| compound | case | theory | remark | result |
|---|---|---|---|---|
| Xe + Lu system (two neutral atoms in free space) | lowest electronic state found, spin-unrestricted | scalar-relativistic CCSD(T) | unlike r2SCAN's | net number of unpaired electrons at 0.4 Å 3; net number of unpaired electrons at 1.5 Å 1 |
| an isolated pair of neutral Li and Cd atoms | lowest electronic state found, spin-unrestricted | scalar-relativistic r2SCAN | - | net number of unpaired electrons at 0.35 Å 1; net number of unpaired electrons at 0.4 Å 1; net number of unpaired electrons at 0.45 Å 1; net number of unpaired electrons at 0.5 Å 1; net number of unpaired electrons at 0.6 Å 1; net number of unpaired electrons at 0.7 Å 1 |
| an isolated pair of neutral Fe and As atoms | lowest electronic state found, spin-unrestricted | scalar-relativistic r2SCAN | - | net number of unpaired electrons at 2 Å 5 |
| Ne + Ag system (two neutral atoms in free space) | lowest electronic state found, spin-unrestricted | scalar-relativistic PBE0 | unlike r2SCAN's | net number of unpaired electrons at 0.35 Å 1 |
| Cu + Ag system (two neutral atoms in free space) | lowest electronic state found, spin-unrestricted | scalar-relativistic Hartree-Fock | unlike r2SCAN's | net number of unpaired electrons at 0.3 Å 2; net number of unpaired electrons at 0.9 Å 2; net number of unpaired electrons at 1.1 Å 2; net number of unpaired electrons at 1.3 Å 2; net number of unpaired electrons at 1.4 Å 2 |
| Zr + Lu system (two neutral atoms in free space) | lowest electronic state found, spin-unrestricted | scalar-relativistic CCSD(T) | less sure, as one determinant describes the pair poorly; unlike r2SCAN's | net number of unpaired electrons at 2.2 Å 1 |
| P + Tc system (two neutral atoms in free space) | lowest electronic state found, spin-unrestricted | scalar-relativistic r2SCAN | - | net number of unpaired electrons at 0.2 Å 2; net number of unpaired electrons at 0.25 Å 2; net number of unpaired electrons at 0.3 Å 2; net number of unpaired electrons at 0.35 Å 4; net number of unpaired electrons at 0.4 Å 0.00; net number of unpaired electrons at 0.45 Å 0.00 |
| S + In system (two neutral atoms in free space) | lowest electronic state found, spin-unrestricted | scalar-relativistic r2SCAN | - | net number of unpaired electrons at 1.3 Å 1; net number of unpaired electrons at 1.4 Å 1; net number of unpaired electrons at 1.5 Å 1; net number of unpaired electrons at 1.6 Å 1; net number of unpaired electrons at 1.8 Å 1; net number of unpaired electrons at 2 Å 1 |
| V + Hf system (two neutral atoms in free space) | lowest electronic state found, spin-unrestricted | scalar-relativistic r2SCAN | spin-contaminated, so the true ground state's may differ | net number of unpaired electrons at 1.5 Å 1 |
| B + Sr system (two neutral atoms in free space) | lowest electronic state found, spin-unrestricted | scalar-relativistic r2SCAN | - | net number of unpaired electrons at 0.125 Å 1; net number of unpaired electrons at 0.15 Å 1; net number of unpaired electrons at 0.2 Å 1; net number of unpaired electrons at 0.25 Å 1; net number of unpaired electrons at 0.3 Å 1; net number of unpaired electrons at 0.35 Å 1 |
| Ru + Cs system (two neutral atoms in free space) | lowest electronic state found, spin-unrestricted | scalar-relativistic ωB97M-V | unlike r2SCAN's | net number of unpaired electrons at 2.4 Å 1 |
| F + Al system (two neutral atoms in free space) | lowest electronic state found, spin-unrestricted | scalar-relativistic r2SCAN | - | net number of unpaired electrons at 0.125 Å 2; net number of unpaired electrons at 0.15 Å 2; net number of unpaired electrons at 0.2 Å 2; net number of unpaired electrons at 0.25 Å 2; net number of unpaired electrons at 0.3 Å 2; net number of unpaired electrons at 0.35 Å 2 |
| Zr + Tl system (two neutral atoms in free space) | lowest electronic state found, spin-unrestricted | scalar-relativistic CCSD(T) | unlike r2SCAN's | net number of unpaired electrons at 1.8 Å 1; net number of unpaired electrons at 2 Å 1 |
| an isolated pair of neutral Zr and Te atoms | lowest electronic state found, spin-unrestricted | scalar-relativistic r2SCAN | spin-contaminated, so the true ground state's may differ | net number of unpaired electrons at 1.4 Å 2 |
| Cl + Rh system (two neutral atoms in free space) | lowest electronic state found, spin-unrestricted | scalar-relativistic PBE0 | unlike r2SCAN's | net number of unpaired electrons at 0.35 Å 0.00 |
| Se + La system (two neutral atoms in free space) | lowest electronic state found, spin-unrestricted | scalar-relativistic PBE0 | unlike r2SCAN's | net number of unpaired electrons at 1.1 Å 1 |
| isolated neutral Se–Se atom pair | lowest electronic state found, spin-unrestricted | scalar-relativistic r2SCAN | - | net number of unpaired electrons at 0.25 Å 2; net number of unpaired electrons at 0.3 Å 0.00; net number of unpaired electrons at 0.35 Å 0.00; net number of unpaired electrons at 0.4 Å 0.00; net number of unpaired electrons at 0.45 Å 0.00; net number of unpaired electrons at 0.5 Å 0.00 |
| Tc + Te system (two neutral atoms in free space) | lowest electronic state found, spin-unrestricted | scalar-relativistic Hartree-Fock | unlike r2SCAN's | net number of unpaired electrons at 1.3 Å 3; net number of unpaired electrons at 1.4 Å 5; net number of unpaired electrons at 1.5 Å 5; net number of unpaired electrons at 1.6 Å 5 |
| Tc + W system (two neutral atoms in free space) | lowest electronic state found, spin-unrestricted | scalar-relativistic ωB97M-V | unlike r2SCAN's | net number of unpaired electrons at 0.8 Å 1 |
| Sr + Ir system (two neutral atoms in free space) | lowest electronic state found, spin-unrestricted | scalar-relativistic r2SCAN | - | net number of unpaired electrons at 0.8 Å 1; net number of unpaired electrons at 0.9 Å 1; net number of unpaired electrons at 1 Å 1; net number of unpaired electrons at 1.1 Å 1; net number of unpaired electrons at 1.2 Å 1; net number of unpaired electrons at 1.3 Å 1 |
| an isolated pair of neutral V and Cs atoms | lowest electronic state found, spin-unrestricted | scalar-relativistic ωB97M-V | unlike r2SCAN's | net number of unpaired electrons at 2 Å 4; net number of unpaired electrons at 2.2 Å 4; net number of unpaired electrons at 2.4 Å 4; net number of unpaired electrons at 2.6 Å 4; net number of unpaired electrons at 2.8 Å 4 |
| Al + Tc system (two neutral atoms in free space) | lowest electronic state found, spin-unrestricted | scalar-relativistic ωB97M-V | unlike r2SCAN's | net number of unpaired electrons at 0.2 Å 0.00; net number of unpaired electrons at 0.25 Å 0.00; net number of unpaired electrons at 0.3 Å 0.00; net number of unpaired electrons at 0.35 Å 0.00; net number of unpaired electrons at 1.2 Å 0.00; net number of unpaired electrons at 1.5 Å 2 |
| an isolated pair of neutral Cr and Os atoms | lowest electronic state found, spin-unrestricted | scalar-relativistic r2SCAN | spin-contaminated, so the true ground state's may differ | net number of unpaired electrons at 1.8 Å 2; net number of unpaired electrons at 2 Å 2 |
| isolated neutral Ar–Ar atom pair | lowest electronic state found, spin-unrestricted | scalar-relativistic PBE0 | unlike r2SCAN's | net number of unpaired electrons at 1 Å 0.00 |